[rev-vdW-DF2] GaN [P-6m2]: compression modulus = 88 GPa [expt.: GaN (P63mc): bulk modulus 180 GPa]